[HSE06 with spin–orbit coupling] O2Sb2Sr2Te3 in C2/m: ni at 300 K = 4.7e+14 cm^-3, ni at 600 K = 2.4e+17 cm^-3, ni at 900 K = 2.7e+18 cm^-3
[HSE06 with spin–orbit coupling] Pt2S3 (platinum sesquisulfide) in R-3m: ni at 300 K = 4.8e+21 cm^-3, ni at 600 K = 4.8e+21 cm^-3, ni at 900 K = 4.9e+21 cm^-3
[r²SCAN with spin–orbit coupling] hexagonal BaTiS3 in P63/mmc (remark: The undoped crystal's own electrons and holes change the coefficient by 10 μV/K or more up to 10²⁰ per cm³ at 300 K, up to 10²⁰ at 600 K and up to 10²¹ at 900 K, and the second set's often at heavier doping and lower temperature too. Those values, of which some even have their sign reversed, hang on the overlap, and on giving electrons and holes the same relaxation time. r2SCAN can close a real gap. HSE06 gives these bands a gap of 0.17 eV): ni at 300 K = 3.4e+19 cm^-3, ni at 600 K = 8.9e+19 cm^-3, ni at 900 K = 1.8e+20 cm^-3
[r²SCAN with spin–orbit coupling] BaCuSeF in P4/nmm: ni at 900 K = 2.9e+15 cm^-3
[r²SCAN with spin–orbit coupling] CuNbO3 in C2/m (remark: The undoped crystal's own electrons and holes change the coefficient by 10 μV/K or more up to 10¹⁹ per cm³ at 900 K, and the second set's often at heavier doping and lower temperature too. Those values, of which some even have their sign reversed, hang on the gap, and on giving electrons and holes the same relaxation time. r2SCAN usually makes a gap too narrow. HSE06 gives these bands a gap of 2.19 eV; The holes are so heavy that they may hop rather than move in bands, which the calculation assumes): ni at 600 K = 1.8e+16 cm^-3, ni at 900 K = 1.3e+18 cm^-3
[HSE06 with spin–orbit coupling] La2O4Pt in Cmce: ni at 900 K = 6.4e+15 cm^-3
[r²SCAN with spin–orbit coupling] Ba2Ca2SSb2 in I4/mmm (remark: The undoped crystal's own electrons and holes change the coefficient by 10 μV/K or more up to 10¹⁹ per cm³ at 900 K, and the second set's often at heavier doping and lower temperature too. Those values hang on the gap, and on giving electrons and holes the same relaxation time. r2SCAN usually makes a gap too narrow. HSE06 gives these bands a gap of 0.88 eV): ni at 600 K = 3.2e+16 cm^-3, ni at 900 K = 6.9e+17 cm^-3
[r²SCAN with spin–orbit coupling] NaP15 in P-1: ni at 900 K = 3.3e+16 cm^-3
[r²SCAN with spin–orbit coupling] AlCaHSi in P3m1 (remark: The undoped crystal's own electrons and holes change the coefficient by 10 μV/K or more up to 10¹⁸ per cm³ at 600 K and up to 10¹⁹ at 900 K, and the second set's often at heavier doping and lower temperature too. Those values, of which some even have their sign reversed, hang on the gap, and on giving electrons and holes the same relaxation time. r2SCAN usually makes a gap too narrow. HSE06 gives these bands a gap of 0.89 eV): ni at 600 K = 1.1e+17 cm^-3, ni at 900 K = 1.6e+18 cm^-3
[r²SCAN with spin–orbit coupling] Ag2GeSSe2 in Cmc21 (remark: The undoped crystal's own electrons and holes change the coefficient by 10 μV/K or more up to 10¹⁸ per cm³ at 600 K and up to 10¹⁹ at 900 K, and the second set's often at heavier doping and lower temperature too. Those values, of which some even have their sign reversed, hang on the gap, and on giving electrons and holes the same relaxation time. r2SCAN usually makes a gap too narrow. HSE06 gives these bands a gap of 1.05 eV): ni at 300 K = 6.1e+14 cm^-3, ni at 600 K = 1.9e+17 cm^-3, ni at 900 K = 1.9e+18 cm^-3
[r²SCAN with spin–orbit coupling] ullmannite-type BiIrS (remark: The undoped crystal's own electrons and holes change the coefficient by 10 μV/K or more up to 10¹⁹ per cm³ at 900 K, and the second set's often at heavier doping and lower temperature too. Those values hang on the gap, and on giving electrons and holes the same relaxation time. r2SCAN usually makes a gap too narrow. HSE06 gives these bands a gap of 1.20 eV): ni at 600 K = 7.7e+16 cm^-3, ni at 900 K = 2.3e+18 cm^-3
[r²SCAN with spin–orbit coupling] ordered WSe0.5S1.5 in Pm (remark: The undoped crystal's own electrons and holes change the coefficient by 10 μV/K or more up to 10¹⁸ per cm³ at 900 K, and the second set's often at heavier doping and lower temperature too. Those values hang on the gap, and on giving electrons and holes the same relaxation time. r2SCAN usually makes a gap too narrow. HSE06 gives these bands a gap of 1.39 eV): ni at 600 K = 3.3e+15 cm^-3, ni at 900 K = 1.9e+17 cm^-3
[r²SCAN with spin–orbit coupling] AlMgRhTi in F-43m (remark: The undoped crystal's own electrons and holes change the coefficient by 10 μV/K or more up to 10¹⁸ per cm³ at 600 K and up to 10¹⁹ at 900 K, and the second set's often at heavier doping and lower temperature too. Those values hang on the gap, and on giving electrons and holes the same relaxation time. HSE06 gives these bands a gap of 1.11 eV): ni at 600 K = 1.9e+17 cm^-3, ni at 900 K = 6e+18 cm^-3
[r²SCAN with spin–orbit coupling] CuAu-ordered copper aluminum selenide: ni at 900 K = 3.6e+15 cm^-3
[HSE06 with spin–orbit coupling] monoclinic germanium monophosphide: ni at 600 K = 1.6e+15 cm^-3, ni at 900 K = 1.2e+17 cm^-3
[r²SCAN with spin–orbit coupling] Ag3F7Si in Cm (remark: The undoped crystal's own electrons and holes change the coefficient by 10 μV/K or more up to 10¹⁸ per cm³ at 900 K, and the second set's often at heavier doping and lower temperature too. Those values hang on the gap, and on giving electrons and holes the same relaxation time. r2SCAN usually makes a gap too narrow. HSE06 gives these bands a gap of 2.96 eV; The holes are so heavy that they may hop rather than move in bands, which the calculation assumes): ni at 900 K = 1.5e+16 cm^-3
[r²SCAN with spin–orbit coupling] Ca3BiAs in Pmmn (remark: The undoped crystal's own electrons and holes change the coefficient by 10 μV/K or more up to 10¹⁹ per cm³ at 900 K, and the second set's often at heavier doping and lower temperature too. Those values, of which some even have their sign reversed, hang on the gap, and on giving electrons and holes the same relaxation time. r2SCAN usually makes a gap too narrow. HSE06 gives these bands a gap of 0.90 eV): ni at 600 K = 6.4e+16 cm^-3, ni at 900 K = 1.7e+18 cm^-3
[r²SCAN with spin–orbit coupling] ordered Hg0.5Cd0.5Te in Cm (remark: The undoped crystal's own electrons and holes change the coefficient by 10 μV/K or more up to 10¹⁸ per cm³ at 300 K, up to 10¹⁹ at 600 K and up to 10¹⁹ at 900 K, and the second set's often at heavier doping and lower temperature too. Those values, of which some even have their sign reversed, hang on the gap, and on giving electrons and holes the same relaxation time. r2SCAN usually makes a gap too narrow. HSE06 gives these bands a gap of 0.46 eV): ni at 300 K = 1.3e+17 cm^-3, ni at 600 K = 1.1e+18 cm^-3, ni at 900 K = 3.5e+18 cm^-3
[r²SCAN with spin–orbit coupling] ordered Mg0.5Cd0.5Te0.5Se0.5 in I212121: ni at 900 K = 1.1e+15 cm^-3
[r²SCAN with spin–orbit coupling] Bi4In2S9 in P-3c1 (remark: The undoped crystal's own electrons and holes change the coefficient by 10 μV/K or more up to 10¹⁸ per cm³ at 600 K and up to 10¹⁹ at 900 K, and the second set's often at heavier doping and lower temperature too. Those values hang on the gap, and on giving electrons and holes the same relaxation time. r2SCAN usually makes a gap too narrow. HSE06 gives these bands a gap of 0.86 eV): ni at 300 K = 6.3e+13 cm^-3, ni at 600 K = 8.3e+16 cm^-3, ni at 900 K = 1.4e+18 cm^-3
[HSE06 with spin–orbit coupling] Zr3TiS8 in R-3m: ni at 900 K = 6.8e+16 cm^-3
[r²SCAN with spin–orbit coupling] O6Pt3Zn in Cmmm (remark: The undoped crystal's own electrons and holes change the coefficient by 10 μV/K or more up to 10¹⁹ per cm³ at 600 K and up to 10²⁰ at 900 K, and the second set's often at heavier doping and lower temperature too. Those values hang on the gap, and on giving electrons and holes the same relaxation time. r2SCAN usually makes a gap too narrow. HSE06 gives these bands a gap of 1.12 eV): ni at 300 K = 2.1e+16 cm^-3, ni at 600 K = 6.4e+18 cm^-3, ni at 900 K = 4.9e+19 cm^-3
[r²SCAN with spin–orbit coupling] Ag2O4SiZn in Pc (remark: The undoped crystal's own electrons and holes change the coefficient by 10 μV/K or more up to 10¹⁹ per cm³ at 900 K, and the second set's often at heavier doping and lower temperature too. Those values, of which some even have their sign reversed, hang on the gap, and on giving electrons and holes the same relaxation time. r2SCAN usually makes a gap too narrow. HSE06 gives these bands a gap of 2.18 eV; The holes are so heavy that they may hop rather than move in bands, which the calculation assumes): ni at 600 K = 1.3e+16 cm^-3, ni at 900 K = 5.7e+17 cm^-3
[r²SCAN with spin–orbit coupling] Ba2MgO6Se in Fm-3m: ni at 900 K = 1.5e+16 cm^-3